{"compound": "4H-silicon carbide", "system": "F dopant on a C site, polytype 4H, total charge Q = 0, local symmetry Cs", "method": "r²SCAN", "fluorine–silicon bond distance in the defect center [Å]": 1.654, "total spin moment m_spin [μB]": 1}
{"compound": "5-layer stack of BN in Ab Ca Bc Cb Bc stacking", "system": "atomic planes listed from the bottom, A/B/C for anions and a/b/c for cations", "method": "DFT-LDA", "remark": "not checked against measurements", "calculated energy band gap [eV]": 4.03}
{"compound": "wurtzite zinc oxide", "system": "Fe dopant on a Zn site, q = +1, S = 5/2, without phonon–carrier scattering, orientational average", "method": "HSE06 (partly with r²SCAN force constants) + T-matrix and Boltzmann transport", "remark": "the same calculation in r2SCAN missed its lab check on dopants that give free carriers; the defect's scattering is probably a little low; leaves out scattering by the defect's spin or reorientation", "lattice thermal conductivity κL (300 K, 1e17 defects/cm³) [W m-1 K-1]": 54.1, "kL (300 K, defect conc. 1e18 cm⁻³) [W m-1 K-1]": 54.1, "lattice thermal conductivity κl (300 K, 1e19 defects/cm³) [W m-1 K-1]": 53.7, "phononic thermal conductivity at 300 K with 1 × 10²⁰ defects per cubic centimeter [W m-1 K-1]": 50.2, "lattice thermal conductivity κL (300 K, 1e21 defects/cm³) [W m-1 K-1]": 34.7}
{"compound": "methyl-terminated amorphous SiO2 with residual OH (2.8 Si-CH3 and 1.4 OH per nm²), a model of SiOCH", "system": "reaction O-H* + Hf(NMe2)4 → O-Hf(NMe2)3* + HNMe2 (Hf(NMe2)4 = tetrakis(dimethylamido)hafnium) at a full inhibitor layer of butylphosphonic acid (bound by BuPO3H2 + OH* → PC4H10O3* + H2O; 0.7 per nm²), cell footprint 1.45 nm², gas pressure set to 10 Pa", "method": "transition-state theory on optB88-vdW//r²SCAN+rVV10", "remark": "not checked against measurements; from a constrained structure, not a true saddle; one patch of a glass that a learned potential made; the slab may have a lower form; the top may be a constrained point on the way into the layer; with estimated vibrations", "lg(r_net / s⁻¹) per site, competing pathways excluded, T = 150 °C": 0.6, "lg(r_net / s⁻¹) per site, competing pathways excluded, T = 250 °C": -0.6, "lg(r_net / s⁻¹) per site, competing pathways excluded, T = 350 °C": -1.3}
{"compound": "amorphous ternary oxide containing indium and gallium in a mole ratio of 1 to 5", "system": "O atom (bonded to 3 Ga; 3.12 Å from the defect) at an O vacancy (charge 0; the missing O was bonded to 3 Ga; nearest metals Ga at 1.5 Å, Ga at 1.6 Å, Ga at 2.2 Å, Ga at 3.5 Å and Ga at 3.9 Å)", "method": "r²SCAN", "remark": "such values missed their lab check; a learned potential made the glass", "C_Q (e²qQ/h) of ¹⁷O [MHz]": 4.49, "quadrupole asymmetry parameter η": 0.23}
{"compound": "gas-phase dissociative electron attachment e⁻ + c-C4F7 → c-C4F6 + F⁻", "system": "parent molecule: heptafluorocyclobutyl radical", "method": "r²SCAN-D4//ωB97X-D3(BJ)", "remark": "not checked against measurements", "thermodynamic threshold (T = 0 K) [eV]": -0.79}
{"compound": "the reaction CH3CH2C* → CH3CHC* + H* on Ru(10-11)", "method": "rev-vdW-DF2", "carbon-hydrogen distance in the activated complex (bond being broken) [Å]": 1.67, "magnitude of the TS imaginary frequency with the slab atoms held fixed [cm-1]": 767, "net charge on the adsorbate at the saddle point (Bader partitioning) [e]": -0.57, "ZPE difference between transition state and initial state [eV]": -0.15}
{"compound": "amorphous ternary oxide containing indium and zinc in a mole ratio of 5 to 1", "system": "O atom (bonded to 3 In; 2.75 Å from the defect) at interstitial H (charge +1; as a hydroxyl; nearest metals In at 2.4 Å, In at 2.5 Å, In at 2.6 Å, In at 2.8 Å and In at 3.3 Å)", "method": "HSE06 on r²SCAN geometries", "remark": "such values missed their lab check; a learned potential made the glass", "C_Q (e²qQ/h) of ¹⁷O [MHz]": 5.57}
{"compound": "tetragonal P42/nmc ZrO2 co-doped with Sc on 12.5% of cation sites and F on 6.25% of anion sites", "system": "stress-free, Zr28Sc4O60F4 SQS supercell, one configuration", "method": "r²SCAN+rVV10", "effective coordination number of fluorine": 2.8, "average bond length of F [Å]": 2.203}
{"compound": "adsorbed HCHO on silicon-terminated MoSi2(10-11) (hexagonal polymorph)", "method": "RPBE//rev-vdW-DF2", "remark": "the same calculation in rev-vdW-DF2 missed its lab check", "surface binding energy of the adsorbate, Eb (negative if bound) [eV]": -1.35, "formation energy relative to CH4(g), H2O(g) and H2(g) [eV]": 1.02}
{"compound": "uncovered Cu(111) substrate", "system": "one impact of a neutral 25 eV Ar atom, perpendicular incidence, nominal impact point 0.1 Å from the topmost Cu, incidence axis 0.10 Å from Cu in the top layer and 1.36 Å from Cu 2.1 Å below that layer, Ts = 0 K, depth zero at the host's topmost atom and increasing into the bulk", "method": "r²SCAN molecular dynamics", "remark": "one trajectory, not a mean", "projectile's kinetic energy 46.7 fs into the simulation [eV]": 2.77, "projectile's kinetic energy 62.3 fs into the simulation [eV]": 3.18, "projectile's kinetic energy 78.6 fs into the simulation [eV]": 3.28, "projectile's kinetic energy 94.9 fs into the simulation [eV]": 3.30}
{"compound": "a-Si3N4 surface model with NH2 and NH terminations (areal densities of 4.3 and 4.3 nm⁻², respectively)", "system": "band of the bend of NH bonded to two Si (the highest in wavenumber of 3 such; one mode per cell), in-plane cell area of 1.2 nm²", "method": "GGA-PBEsol", "remark": "not checked against measurements; one small patch, and a learned potential made the glass", "infrared intensity I⊥ (per cell, field perpendicular to the surface plane) [km/mol]": 1.6}
{"compound": "an O vacancy near the interface of orthorhombic Hf0.5Zr0.5O2(100) on amorphous SiO2", "system": "5.0 Å into the amorphous SiO2 from interface 1, total charge 0, reaction: Si-Si + H2 → Si-H + H-Si", "method": "r²SCAN", "remark": "one path at one site in one model; may include a change elsewhere in the stack; not checked against measurements", "forward activation energy [eV]": 1.99, "reverse reaction barrier [eV]": 2.84, "reaction energy [eV]": -0.85}
{"compound": "gas-phase reaction Sn(tBu)(NMe2)3 → SnH(NMe2)3 + Me2C=CH2", "method": "ωB97M(2)//PBE0-D3(BJ)", "remark": "not checked against measurements", "one-step enthalpic barrier at 298 K [kJ/mol]": 308.8}
{"compound": "m-hafnium oxide", "system": "pair made of the H interstitial and the N interstitial, charge +1, spin 1/2, about C1 symmetry, nucleus: O with 1 N at 1.35 Å and 3 Hf at 2.17 to 2.33 Å, 1.35 Å from the atom with the most spin", "method": "r²SCAN on HSE06 geometries", "remark": "this charge is never the stable one; in a test radical the isotropic part was over 25% off the all-electron value", "a_iso(¹⁷O) [MHz]": -30.3, "b(¹⁷O) in A∥ = a + 2b [MHz]": -31.7}
{"compound": "a 2-atom Ru cluster on bare MgO(100)", "system": "lowest flat-lying form", "method": "r²SCAN+rVV10", "minimum Ru–Ru distance within the cluster [Å]": 2.26, "d_min to surface O [Å]": 2.13, "net atomic charge summed over the cluster, Bader method [e]": -0.31, "ms of the cluster (Hirshfeld, net) [μB]": 5.6, "cluster–support adhesion energy, E_adh (gas-phase cluster fixed in the adsorbed geometry as reference, positive for binding) [eV]": 2.43}
{"compound": "amorphous Si2N2O with 1.7 NH2, 3.4 OH and 3.4 NH per nm²", "system": "reaction N-H* + Hf(NEtMe)4 → N-Hf(NEtMe)3* + HNEtMe (Hf(NEtMe)4 = tetrakis(ethylmethylamido)hafnium), 1.18 nm² cell", "method": "optB88-vdW//r²SCAN+rVV10", "remark": "not checked against measurements; its edge-sharing tetrahedra may be unusually reactive; one patch of a glass that a learned potential made; the gaseous product is hardly bound there; the slab has a lower form", "ΔE_rxn (separated reactants → adsorbed products) [eV]": -1.23}
{"compound": "(Lu, Ta) co-doped monoclinic HfO2 (P21/c) with 3.12% Lu and 3.12% Ta on the cation sites", "system": "stress-free, Hf30LuTaO64 SQS supercell, one configuration", "method": "HSE", "remark": "not checked against measurements", "pseudocubic short-axis length [Å]": 5.129, "middle pseudocubic lattice parameter [Å]": 5.175, "longest pseudocubic lattice constant [Å]": 5.304}
{"compound": "polar Pca2₁ phase of ZrO2 with 6.25 cat.% Sb and compensating vacancies on 1.56% of O sites", "system": "zero pressure, single Zr30Sb2O63 SQS realization, uniform (no nucleation or domain walls) switching via Pbcm with through-plane O displacement past the cations", "method": "GGA-PBEsol", "remark": "the same calculation in r2SCAN+rVV10 missed its lab check; real films switch at far lower fields", "homogeneous-switching coercive field from the path's steepest slope, forward [MV/cm]": 13.6, "backward-switching intrinsic Ec, from the steepest gradient of the energy–polarization path [MV/cm]": 14.7}
{"compound": "orthorhombic antipolar HfO2 (space group No. 61, Pbca) containing calcium on 3.12% of its cation sites and charge-balancing oxygen vacancies on 1.56% of its O sites", "system": "epitaxially strained to the (111) plane of the polar phase at +2% biaxial strain, in its own lowest-energy orientation, single Hf31CaO63 SQS", "method": "r²SCAN+rVV10", "effective coordination number of calcium": 6.1, "average bond length of Ca [Å]": 2.337, "effective coordination number of hafnium": 6.7, "average bond length of Hf [Å]": 2.143, "effective coordination number of oxygen": 3.4, "average bond length of O [Å]": 2.144}
{"compound": "surface reaction MoO2(C2H4)F_ads → MoO2F_ads + C2H4_ads over Mo(110)", "method": "harmonic transition-state theory on RPBE//rev-vdW-DF2", "log₁₀ of the forward rate constant kf (s⁻¹) at 200 °C": 8.9, "log₁₀ of the forward rate constant kf (s⁻¹) at 300 °C": 9.7, "log₁₀ of the forward rate constant kf (s⁻¹) at 400 °C": 10.3, "log10(k_rev/s⁻¹) at 300 °C, per site at unit coverages": 5.9}
{"compound": "Ti vacancy in amorphous Ti47N33O20", "system": "averaged over the different sites", "method": "r²SCAN", "remark": "not checked against measurements; a learned potential made the glass; sites were chosen for an easy hop of the host's atom", "migration barrier for a neighbouring Ti atom jumping into the vacancy [eV]": 0.92}
{"compound": "thermal atomic layer deposition of Rh on Rh(111) using RhH(PF3)4, O2 and NH3, pulsed in that order", "system": "doses: 10 Pa for 2 s then 100 Pa for 10 s then 100 Pa for 10 s, with 5 s purges", "method": "a mean-field microkinetic model on rev-vdW-DF2 (worse than guessing on published processes)", "remark": "this model missed its lab check; no growth of Rh, with solid RhO2 favoured; that may be false, as this functional puts deposition too far uphill; the precursor alone deposits more if its residues can form a compound", "net Rh growth per cycle at 300 °C [atoms/nm²]": 0.069}
{"compound": "adatom of H on free-standing monolayer WSe2 (2H) under 4% biaxial tension", "method": "HSE", "remark": "the same atoms are lower as another defect; such sites, shapes and spins missed their lab check", "total magnetic moment (spin only) in charge state +1 [μB]": 0.0, "minimum H–W distance for defect charge +1 [Å]": 1.71, "perpendicular height of the H atom above the sheet's outermost atomic plane for q = +1 [Å]": 0.15, "q_Bader(H), charge state +1 [e]": -0.10, "total magnetic moment (spin only) in charge state 0 [μB]": 1, "minimum H–W distance for defect charge 0 [Å]": 1.69}
{"compound": "polar Pca2₁ phase of Hf0.5Zr0.5O2 with 3.12 cat.% Cd and compensating vacancies on 1.56% of O sites", "system": "fully relaxed, one Zr16Hf15CdO63 special quasirandom structure (SQS), single-domain, x_1 along the long axis and x_3 along P, with P referenced to fluorite", "method": "GGA-PBEsol", "remark": "not checked against measurements", "33 component of the piezoelectric strain tensor d [pm/V]": -1.9, "31 component of the piezoelectric strain tensor d [pm/V]": -1.9, "32 component of the piezoelectric strain tensor d [pm/V]": -2.8, "15 component of the piezoelectric strain tensor d [pm/V]": -2.2, "24 component of the piezoelectric strain tensor d [pm/V]": 8.5, "effective piezoelectric coefficient d33,f of a clamped film along c [pm/V]": -3.42}
{"compound": "bulk PbF2 crystal", "space_group": "Fm-3m", "system": "etch reaction PbF2(s) + CH3OH(g) → PbF(OCH3)(g) + HF(g)", "method": "rev-vdW-DF2//r²SCAN+rVV10", "remark": "only r2SCAN+rVV10 has a lab check's verdict", "overall reaction energy per atom removed [eV]": 2.68}
{"compound": "cubic NiSi2 (nickel disilicide)", "space_group": "Fm-3m", "system": "Al dopant on a Si site", "method": "r²SCAN", "remark": "not checked against measurements", "isotropic elastic dipole (positive for lattice expansion) [eV]": 0.3}
{"compound": "rhombohedral KZrS2", "space_group": "R-3m", "system": "r2SCAN-relaxed structure", "method": "r²SCAN + spin-orbit coupling", "remark": "the lattice has imaginary phonons at 295 K in one or more functionals", "average Fermi velocity [×10⁵ m/s]": 5.40}
{"compound": "TS(MoO2Br2 + CH3OH → MoO(CH3O)(OH)Br2, gas-phase addition)", "system": "via the spin-singlet route", "method": "ωB97X-D3(BJ)", "H···O separation in the bond undergoing cleavage [Å]": 1.26, "Mayer bond order of the breaking H–O bond": 0.37, "length of the forming Mo–O bond [Å]": 2.09, "MBO(Mo···O) for the bond being formed": 0.58, "length of the forming H–O bond [Å]": 1.17, "MBO(H···O) for the bond being formed": 0.53}
{"compound": "a regular Al-O bond near the interface of Al2O3 on cation-terminated In0.5Ga0.5As(001)", "system": "1.3 Å into the amorphous Al2O3 from interface 1, the upper cation-terminated (001) face of In0.5Ga0.5As against Al2O3, total charge 0, reaction: among the atoms of Al-O + H2, a step that breaks Ga-O, O-Al, O-Al and H-H and forms Ga-H, In-O and O-H", "method": "HSE", "remark": "one path at one site in one model; a more direct path may be much lower; not checked against measurements", "reverse reaction barrier [eV]": 0.89}
{"compound": "beta-gallium oxide", "system": "pair made of a F dopant on an O site and a missing Ga atom, charge 0, spin 1, on the Ga site with 4 O at a mean 1.84 Å and the O site with 3 Ga at a mean 1.91 Å, about C1 symmetry, nucleus: Ga with 6 O at 1.89 to 2.03 Å, part of the defect, 3.69 Å from the atom with the most spin", "method": "HSE", "e²qQ/h for ⁶⁹Ga [MHz]": 17.5, "η": 0.49, "integrated spin magnetization in the atom's Voronoi volume [electrons]": -0.011, "s contribution to the site's PAW-sphere spin magnetisation [electrons]": -0.005, "integrated p spin density inside the atomic PAW sphere [electrons]": -0.008}
{"compound": "one Ga interstitial in organosilicate glass (SiCOH) with one CH3 per Si", "system": "defect charge +2, EF at mid-gap, mean over cells (lowest-energy site in each)", "method": "PBEsol on r²SCAN geometries", "remark": "not checked against measurements; the glass is a bond-switching model", "solution energy referenced to bulk Ga [eV]": 5.08, "E_sol vs. isolated Ga atom [eV]": 2.02}